Simulation summary

Crystal & Space group & Case & Functional & Remark & Result \\
\hline
4H-silicon carbide & P63mc, #186 & vacancy on the Si sublattice, 4H polytype, Si(h) site, q = +2, no phonon-carrier scattering, defect concentration 1×10²⁰ cm⁻³, directionally averaged & PBEsol (partly with r2SCAN force constants) + T-matrix and Boltzmann transport & the same calculation in r2SCAN missed its lab check on dopants that give free carriers; the defect's scattering is probably a little low; the change in the bonds probably reaches beyond the atoms calculated; from a small supercell, whose images affect the defect strongly; a lower structure may have been missed; this charge state may not be the stable one; sensitive to a small gap between the defect's levels & lattice thermal conductivity at 300 K (free paths limited by boundaries to 20 nm) 20.3 W/(m K); lattice thermal conductivity at 300 K (free paths limited by boundaries to 100 nm) 36.7 W/(m K); lattice thermal conductivity at 300 K (free paths limited by boundaries to 1000 nm) 60.3 W/(m K) \\
corundum (alumina) & - & Ni in an interstitial position, q = +2, 2 unpaired e⁻, directional avg., excl. free-carrier scattering & r2SCAN + T-matrix and Boltzmann transport & this method missed its lab check on dopants that give free carriers; the defect's scattering is probably a little low; leaves out scattering by the defect's spin or reorientation & lattice thermal conductivity at 300 K (1e17 defects/cm³) 39.5 W/(m K); lattice thermal conductivity at 300 K (1e18 defects/cm³) 39.4 W/(m K); lattice thermal conductivity at 300 K (1e19 defects/cm³) 38.1 W/(m K); lattice thermal conductivity at 300 K (1e20 defects/cm³) 30.5 W/(m K); lattice thermal conductivity at 300 K (1e21 defects/cm³) 16.2 W/(m K) \\
2H-aluminum nitride & - & Er atom occupying an Al lattice site, defect charge q = 0, orientation-averaged & r2SCAN + T-matrix and Boltzmann transport & this method missed its lab check & lattice thermal conductivity at 300 K (1e17 defects/cm³) 340 W/(m K); lattice thermal conductivity at 300 K (1e18 defects/cm³) 316 W/(m K); lattice thermal conductivity at 300 K (1e19 defects/cm³) 245 W/(m K); lattice thermal conductivity at 300 K (1e20 defects/cm³) 115 W/(m K); lattice thermal conductivity at 300 K (1e21 defects/cm³) 30.0 W/(m K) \\
beta-Si3N4 & P63/m & V on Si's site, charge -1, 2 unpaired electrons, no free-carrier scattering, 1e20 defects/cm³, averaged over directions & r2SCAN + T-matrix and Boltzmann transport & this method missed its lab check on dopants that give free carriers; leaves out scattering by the defect's spin or reorientation; this method makes the pure crystal's conductivity far too high & lattice thermal conductivity at 300 K (with only the defect's mass change) 162 W/(m K) \\
cubic aluminum arsenide & - & H atom occupying an As lattice site, off-centre H configuration, q = +2, n_def = 1 × 10^20 cm^-3, phonon–electron scattering omitted & PBEsol (partly with r2SCAN force constants) + T-matrix and Boltzmann transport & the same calculation in r2SCAN missed its lab check on dopants that give free carriers; the defect's scattering is probably a little low & lattice thermal conductivity at 300 K (with only the defect's force-constant change) 18.9 W/(m K) \\
ZnInGaO4 (indium gallium zinc oxide) & R3m, #160 & Sb atom occupying a Ga lattice site, ordered approximant, +2 charged defect, excl. free-carrier scattering, directional avg. & r2SCAN + T-matrix and Boltzmann transport & this method missed its lab check on dopants that give free carriers; the defect's scattering is probably a little low; the real, disordered material conducts heat much less well & lattice thermal conductivity at 300 K (1e17 defects/cm³) 24.8 W/(m K); lattice thermal conductivity at 300 K (1e18 defects/cm³) 24.7 W/(m K); lattice thermal conductivity at 300 K (1e19 defects/cm³) 24.4 W/(m K); lattice thermal conductivity at 300 K (1e20 defects/cm³) 21.8 W/(m K); lattice thermal conductivity at 300 K (1e21 defects/cm³) 14.1 W/(m K) \\
zinc-blende GeSi & F-43m & interstitial Li, ordered model, charge +1, no free-carrier scattering & HSE06 (partly with r2SCAN force constants) + T-matrix and Boltzmann transport & the same calculation in r2SCAN missed its lab check on dopants that give free carriers; the real, disordered material conducts heat much less well & lattice thermal conductivity at 300 K (1e17 defects/cm³) 133 W/(m K); lattice thermal conductivity at 300 K (1e18 defects/cm³) 132 W/(m K); lattice thermal conductivity at 300 K (1e19 defects/cm³) 130 W/(m K); lattice thermal conductivity at 300 K (1e20 defects/cm³) 111 W/(m K); lattice thermal conductivity at 300 K (1e21 defects/cm³) 68.2 W/(m K) \\
c-boron nitride & - & Mg atom occupying a B lattice site, defects of charge -1, ignoring scattering from mobile carriers & r2SCAN + T-matrix and Boltzmann transport & this method missed its lab check on dopants that give free carriers; the defect's scattering is probably a little low & lattice thermal conductivity at 300 K (1e17 defects/cm³) 812 W/(m K); lattice thermal conductivity at 300 K (1e18 defects/cm³) 790 W/(m K); lattice thermal conductivity at 300 K (1e19 defects/cm³) 665 W/(m K); lattice thermal conductivity at 300 K (1e20 defects/cm³) 385 W/(m K); lattice thermal conductivity at 300 K (1e21 defects/cm³) 155 W/(m K) \\